Computed values

Crystal & Symmetry & System & Functional & Remark & Result \\
\hline
Zn$_4$SSe$_2$Te & P3m1 & +0.8% equibiaxial strain in (0001) & revPBE & - & harmonic mean of the directional hole effective masses 0.289 m_0 \\
Cd$_2$BiTaO$_6$ & R$\bar{3}$ & (0001) in-plane biaxial strain of -3%, no out-of-plane cell relaxation & PBE & doubtful & harmonic mean of the directional hole effective masses 0.641 m_0; strain-induced change in total energy 33.34 meV per atom \\
ZrPCl & P3m1 & - & LDA & - & harmonic mean of the directional hole effective masses 1.106 m_0; G$_{VRH}$ 22.32 GPa; Hill Young's modulus E$_H$ 54.94 GPa; elastic modulus C$_{11}$ 112.6 GPa; elastic modulus C$_{12}$ 23.35 GPa \\
InAlN2 & Cm & +3.6% uniaxial strain along [010] & PBE+D3 & - & harmonic mean of the directional hole effective masses 0.445 m_0 \\